r2SCAN+rVV10 predicts that a film of Ru(0001) on rhombohedral BaTiO3(11-20) (remark: this method failed a lab check: work of separation) has an ideal work of separation of 1.32 J m-2.